First-principles data

Formula	Space group	Method	Fe–O nearest-neighbor distance [Å]	Ag–O nearest-neighbor distance [Å]	Mg–O nearest-neighbor distance [Å]	La–O nearest-neighbor distance [Å]
LaAgMgFeO6	Pc	r2SCAN+U	1.81	1.97	2.07	2.32